Q: What does r²SCAN give for BaCaZrSnO$_6$ (F$\bar{4}$3m, cubic)?
A: The quadrupole coupling size (O) is 2.22 MHz and the highest NQR line (O) is 0.612 MHz.